According to harmonic transition-state theory on rev-vdW-DF2, the reaction Si2H6* → SiH3SiH2* + H* on Si-terminated NbSi2(10-12) precovered with 7.8 CH3O per nm² (surface cell area 1.53 nm²) (remark: this method missed its lab check on clean surfaces' barriers; the surface itself rearranges; an adsorbed state may be short-lived; the barrier may be far too high, as the top wasn't joined to the reactant; no saddle, as the path falls straight to the products) has a log10 of the reverse rate coefficient in s⁻¹ per surface site at 300 °C, for unit coverages of the reacting species of 8.6.

At the harmonic transition-state theory on r2SCAN+rVV10//rev-vdW-DF2 level, CH3CH(CH2)NC(CH3)NCH(CH3)CH3* dissociation to CH3CH(CH2)NC(CH2)NCH(CH3)CH3* and H* on NiSi(010) with mixed Ni/Si termination (indexed with b < a < c) (remark: the same calculation in rev-vdW-DF2 missed its lab check on barriers; the surface itself rearranges) shows a log10 of the reverse rate coefficient in s⁻¹ per surface site at 300 °C, for unit coverages of the reacting species of 3.7.

At the harmonic transition-state theory on RPBE//rev-vdW-DF2 level, the reaction HCOOH* → HCOO* + H* on Rh(111) precovered with 1.9 (EtCp) per nm² (1.57 nm² cell) shows a log10 of the reverse rate coefficient in s⁻¹ per surface site at 300 °C, for unit coverages of the reacting species of 5.7.

At the harmonic transition-state theory on optB88-vdW//rev-vdW-DF2 level, the reaction RuCp2* → Ru(cyclo[CCHCHCHCH])(Cp)* + H* on Ru(0001) (remark: the same calculation in rev-vdW-DF2 missed its lab check on barriers; an adsorbate's ring lies on the surface, and has nearly left its metal) shows a log10 of the reverse rate coefficient in s⁻¹ per surface site at 300 °C, for unit coverages of the reacting species of -10.3.

According to harmonic transition-state theory on optB88-vdW//rev-vdW-DF2, the surface reaction N2H4(ads) → 2 NH2(ads) on Ir(211) with NH preadsorbed at a coverage of 9.1 nm⁻² (surface cell area 1.09 nm²) (remark: the same calculation in rev-vdW-DF2 missed its lab check on clean surfaces' barriers; the layer rearranges into a higher form than its reference, and a lower one may exist; the barrier may be too high, as the path starts above the reactants' lowest state; the saddle has no imaginary mode on a rigid slab; the barrier may be too low, as DFT didn't follow the whole path) has a log10 of the reverse rate coefficient in s⁻¹ per surface site at 300 °C, for unit coverages of the reacting species of -2.9.

At the harmonic transition-state theory on r2SCAN+rVV10//rev-vdW-DF2 level, Si2H6(ads) → 2 SiH3(ads) on Mo(321) with 10.8 preadsorbed F atoms per nm² (surface cell area 1.11 nm²) (remark: the same calculation in rev-vdW-DF2 missed its lab check on clean surfaces' barriers; the layer rearranges into a higher form than its reference, and a lower one may exist; the barrier may be too low, as DFT didn't follow the whole path) shows a log10 of the reverse rate coefficient in s⁻¹ per surface site at 300 °C, for unit coverages of the reacting species of 1.9 and a log10 of the probability of reaction per impinging gas molecule at 300 °C, provided the layer does not block it of 0.0.

At the harmonic transition-state theory on rev-vdW-DF2 level, CH3C(CH2)CH3* → CH3C(CH2)CH2* + H* on Al/Cu-terminated θ-CuAl2(101) (remark: this method missed its lab check on barriers; the surface itself rearranges) shows a log10 of the reverse rate coefficient in s⁻¹ per surface site at 300 °C, for unit coverages of the reacting species of 8.4.